Calculated properties

* Sn diffusion along the Ir(111)/Ti-terminated TiN(111) coincidence interface, matched at 16:13 surface cells, rotated by 13.9°, TiN strained by 0.8% and 0.8%: r²SCAN (remark: this method missed its lab check; an idealized interface; metastable, as the host can rebuild around the defect) energy of the pair of substitutional Sn and a vacancy on Ir sites above the most stable state of Sn there 0.93 eV